Computed values

Crystal & Space group & System & Theory & N(E) within ~0.4 eV of EF [states/eV per atom] \\
\hline
AlB2-type NbB2 & No. 191 & sulfur-on-boron substitution, on 1 of 16 sublattice sites & vdW-DF3-opt2 & 0.421 \\
Ta2Re5 & C2/m & - & AM05 & 0.723 \\